Computed values

When a C atom (bonded to 3 H and N; one of 4 alike) of intact adsorbed SiMe2(NMe2)2 on bare, unpassivated (1̄11) surface of the monoclinic polymorph of HfO₂ (coverage 0.76 per nm²) is calculated with PBEsol ΔSCF on r²SCAN+rVV10 geometries (remark: not checked against measurements; at best metastable, as a reacted form is lower), the C 1s binding energy shift relative to C bonded to 3 H and one N in gas-phase SiMe2(NMe2)2 is 0.00 eV. We ran r²SCAN ΔSCF on r²SCAN+rVV10 geometries on a C atom (in C7H11HfO2; bonded to H, 2 C and Hf; one of 4 alike) of the adsorbed product of the step O-Hf(MeCp)2(OMe)* + H2O → O-Hf(MeCp)(OH)(OMe)* + MeCpH (earlier: Hf(MeCp)2Me(OMe) binds at O-H and loses Me as CH4) on α-cristobalite SiO2(101) with 4.9 single silanols per nm² (coverage 0.61 per nm²) (remark: not checked against measurements; the product may have lower forms) and found that its core-level C 1s binding-energy shift (relative to C bonded to H, 2 C and Hf in gaseous Hf(MeCp)2Me(OMe), a mean over 4 such atoms) is 0.63 eV, its initial-state part of the C 1s shift (relative to C bonded to H, 2 C and Hf in gaseous Hf(MeCp)2Me(OMe), a mean over 4 such atoms) is 0.99 eV and its final-state (screening) part of the C 1s shift (relative to C bonded to H, 2 C and Hf in gaseous Hf(MeCp)2Me(OMe), a mean over 4 such atoms) is -0.36 eV. When a C atom (bonded to 3 C and Ru) of intact adsorbed Ru(EtCp)2 on bare Mo(110) (coverage 0.89 per nm²) is calculated with RPBE ΔSCF on r²SCAN+rVV10 geometries (remark: not checked against measurements; partly dissociated, with a bond stretched by over 18%), the core-level C 1s binding-energy shift (relative to C bonded to 3 C and Ru in gaseous Ru(EtCp)2, after adding the adsorbate-free surface's work function) is -0.65 eV. We ran PBEsol ΔSCF on r²SCAN+rVV10 geometries on a C atom (in C3H7O; bonded to 3 H and C; C-C 1.54 Å) of reacted iPrOH (split into C3H7O (on Al) and H (on N)) on clean AlN(101̄0) surface (coverage 1.08 per nm²) (remark: not checked against measurements; other products may be lower) and found that its core-level C 1s binding-energy shift relative to C bonded to 3 H and C in gaseous iPrOH, a mean over 2 such atoms is -1.06 eV. When a C atom (in C8H21HfO4; bonded to 3 H and C; C-C 1.52 Å; one of 3 alike) of reacted Hf(OEt)4 (turned into C8H21HfO4 (with H from the slab, on Ru)) on H_fcc/Ru(0001) at θ_H = 1 (coverage 0.63 per nm²) is calculated with RPBE ΔSCF on r²SCAN+rVV10 geometries (remark: not checked against measurements; other products may be lower), the core-level C 1s binding-energy shift (relative to C bonded to 3 H and C in gaseous Hf(OEt)4, after adding the adsorbate-free surface's work function) is -0.86 eV. We ran r²SCAN ΔSCF on r²SCAN+rVV10 geometries on a C atom (bonded to 3 H and Ga; C-Ga 2.00 Å; one of 2 alike) of intact adsorbed GaMe3 on β-Si₃N₄(101̄0) surface with 4.5 NH₂ and 4.5 NH groups per nm² (coverage 0.76 per nm²) (remark: not checked against measurements) and found that its C 1s XPS chemical shift vs. gas-phase Ga(CH3)3 (C bonded to 3 H and Ga) is -1.93 eV, its initial-state C 1s CLS vs. C bonded to 3 H and Ga in gas-phase GaMe3 is -0.79 eV and its screening (final-state) component of the C 1s XPS shift relative to C bonded to 3 H and Ga in free Ga(CH3)3 molecules is -1.14 eV. When a C atom (in a molecule with no bond to the surface; bonded to 3 H and Si; one of 3 alike) of intact adsorbed trimethyl(pyrrolidino)silane on hydroxylated α-Al2O3(0001), with 15.3 bridging OH per nm² (coverage 0.73 per nm²) is calculated with r²SCAN ΔSCF on r²SCAN+rVV10 geometries (remark: not checked against measurements), the core-level C 1s binding-energy shift (relative to C bonded to 3 H and Si in gaseous SiMe3(NC4H8)) is -0.79 eV, the initial-state part of the C 1s shift (relative to C bonded to 3 H and Si in gaseous SiMe3(NC4H8)) is 0.02 eV and the final-state (screening) part of the C 1s shift (relative to C bonded to 3 H and Si in gaseous SiMe3(NC4H8)) is -0.81 eV. When a C atom (in C4CoO4; bonded to O and Co, and to Cu of the surface; one of 6 alike) of reacted Co2(CO)8 (split into 2 × C4CoO4 (on Cu)) on bare Cu(111) (coverage 1.14 per nm²) is calculated with PBEsol ΔSCF on r²SCAN+rVV10 geometries (remark: not checked against measurements; other products may be lower), the core-level C 1s binding-energy shift (relative to C bonded to O and Co in gaseous Co2(CO)8, a mean over 6 such atoms, after adding the adsorbate-free surface's work function) is -2.71 eV. We ran PBEsol ΔSCF on r²SCAN+rVV10 geometries on a C atom (bonded to 3 H and C; one of 3 alike) of intact adsorbed GaEt3 on bare TiO₂ anatase (101) surface (coverage 0.86 per nm²) (remark: not checked against measurements) and found that its carbon 1s core-electron binding energy shift (ΔCEBE) relative to the C site bonded to 3 H and one C in gaseous Ga(C2H5)3 is -0.85 eV. We ran PBEsol ΔSCF on HSE06 geometries on a C atom (bonded to 4 Si at 1.85 to 1.94 Å; 3.1 Å from the defect's centre; 3.8 Å into the 4H-SiC from the interface) at a C vacancy (charge +2; 6.9 Å into the 4H-SiC from the interface) in a stack of SiO₂/4H-SiC(112̄0) (remark: atoms' shifts narrowly missed their lab check; one small model of the interface) and found that its C 1s BE shift (reference: mean peak position inside defect-free 4H-SiC) is 0.93 eV, its C 1s binding energy shift due to initial-state effects, relative to the line averaged over the 4H-SiC interior before the defect is introduced is 1.12 eV and its final-state (FS) part of the carbon 1s photoemission line shift from the interior average of the 4H-SiC in the absence of the defect is -0.19 eV.